DFT results

With GAM, we obtain for ordered MgGe₀.₅Si₀.₅N₂ (I4̄, #82) a static dielectric constant κ of 9.4.

Calculations on α-GaAgO₂ (uniaxially strained by -2% along [0001]) with r²SCAN+D4 yield an elastic strain energy of 6.896 meV/atom and a uniaxial stress σ (positive in tension) of -8.918 GPa.